DFT results

LiCaH in P4/nmm; r2SCAN; H$_{2}$ removal energy averaged over the entire H$_{2}$ content 2.02 eV per molecule; theoretical gravimetric H$_{2}$ release capacity 2.10 %
trigonal LiMgAlH$_{6}$ in P321, trigonal, species: H2, floor: H2 0.35; r²SCANh; H$_{2}$ removal energy averaged over the entire H$_{2}$ content 0.65 eV per molecule; theoretical gravimetric H$_{2}$ release capacity 9.41 %
cubic NaFeAlH$_{6}$ in F$\bar{4}$3m, cubic; r2SCAN (remark: the crystal is unstable); H$_{2}$ removal energy averaged over the entire H$_{2}$ content 0.07 eV per molecule
tetragonal Li$_{4}$RuH$_{5}$ in I4/m, tetragonal; r2SCAN; H$_{2}$ removal energy averaged over the entire H$_{2}$ content 1.83 eV per molecule; theoretical gravimetric H$_{2}$ release capacity 3.76 %